Computed values

PBEsol predicts that Zr substituting for Al (ZrAl) in AlSb in F-43m (in the q = +1 charge state) has an isotropic on-site force constant of Zr of 10.2 eV/Å².